First-principles data

[r2SCAN+SOC] Ca2In (Pnma, No. 62), r2SCAN structure, axes b < a < c: mean Fermi velocity vF = 2.92 ×10⁵ m/s
[PBEsol] MnP-type iridium monosilicide (Pnma, No. 62), r2SCAN structure, axes b < a < c (remark: the lattice has imaginary phonons at 295 K in one or more functionals): mean Fermi velocity vF = 4.71 ×10⁵ m/s
[r2SCAN+SOC] HfRuSi (P-62m, No. 189), r2SCAN structure: mean Fermi velocity vF = 5.35 ×10⁵ m/s
[PBEsol] BaSn5 (P6/mmm, No. 191), r2SCAN structure: mean Fermi velocity vF = 10.4 ×10⁵ m/s
[HSE06] copper diselenide (CuSe2) (Pnnm, No. 58), r2SCAN structure, axes c < a < b: mean Fermi velocity vF = 7.28 ×10⁵ m/s
[r2SCAN] Ta5Ge3 (I4/mcm, No. 140), r2SCAN structure: mean Fermi velocity vF = 3.46 ×10⁵ m/s
[r2SCAN] Hf2Be17 (R-3m, No. 166), r2SCAN structure: mean Fermi velocity vF = 6.73 ×10⁵ m/s
[HSE06] La2Te5 (Cmcm), r2SCAN structure, axes a < c < b (remark: without dispersion, so weakly bound layers or chains may lie too far apart): mean Fermi velocity vF = 16.1 ×10⁵ m/s
[HSE06] La2Rh7 (R-3m, No. 166), r2SCAN structure: mean Fermi velocity vF = 4.74 ×10⁵ m/s
[LAK] Pd3Si (Pnma, No. 62), r2SCAN structure, axes c < a < b: mean Fermi velocity vF = 4.75 ×10⁵ m/s
[HSE06] CaPb (P4/mmm, No. 123), r2SCAN structure (remark: the lattice has imaginary phonons at 295 K in one or more functionals): mean Fermi velocity vF = 13.6 ×10⁵ m/s
[LAK] FeSi-type PtGa, r2SCAN structure: mean Fermi velocity vF = 5.74 ×10⁵ m/s